Simulation summary

optB88-vdW//rev-vdW-DF2 predicts that the Zn(C2H5)2Cl* fragmentation step giving Zn(C2H5)Cl* + C2H5* on an Ru(0001) slab (remark: the same calculation in rev-vdW-DF2 missed its lab check; a reactant or product has no intact minimum; further bonds break past the saddle) has an E_a from the adsorbed reactant of 0.03 eV.

RPBE//rev-vdW-DF2 predicts that the reaction CH4* → CH3* + H* on Ir(111) has an E_a from the adsorbed reactant of 0.91 eV and a TS energy vs. gas-phase reactant of 1.00 eV.

RPBE//rev-vdW-DF2 gives cyclo[CH(CH2CH3)CH2CH2CH2CH2]_ads → cyclo[C(CH2CH3)CH2CH2CH2CH2]_ads + H_ads at the rhodium (111) surface (remark: the reactant is unbound in this method, so this means little) an E_a from the adsorbed reactant of 1.29 eV.

r2SCAN+rVV10//rev-vdW-DF2 predicts that the MoO2(CH3)Br* fragmentation step giving MoO2Br* + CH3* on an Mo(111) slab (remark: the same calculation in rev-vdW-DF2 missed its lab check) has an E_a from the adsorbed reactant of 0.04 eV.